DFT results

With r2SCAN+rVV10, we obtain for an Al atom (in C4H10AlO; bonded to O and C, and to 3 O of the surface) of the adsorbed product of the step O-H* + AlMe2(OiPr) → O-AlMe(OiPr)* + CH4 on hydroxylated (0001) surface of α-Al2O3 with a bridging OH density of 15.3 nm⁻² (at a coverage of 0.73/nm²) (remark: the product may have lower forms) a r(Al-O) of 1.83 Å, a r(Al-C) of 2.02 Å, a minimum Al–O bond distance to the substrate of 1.75 Å, a longest Al–O(surf) bond length of 2.11 Å and a height h above the top non-H atom of the adsorbate-free slab of 1.0 Å.